According to MS-B86bl, the (110) surface of Sc4HfRu (P4/mmm) (4.5 Å film) has a density of states within about 0.2 eV of the Fermi level of 1.319 states/eV per atom.

At the DFT-HSE06 level, Mg5Bi (R32) shows a density of states within about 0.2 eV of the Fermi level of 0.425 states/eV per atom.

At the DFT-PBEsol level, the (10-11) surface of Ti7Cr6 (R-3m) (8.2 Å film) shows a density of states within about 0.2 eV of the Fermi level of 1.276 states/eV per atom.

According to BEEF-vdW, Zr4ZnInC2 (P-6m2) has a density of states within about 0.2 eV of the Fermi level of 0.686 states/eV per atom.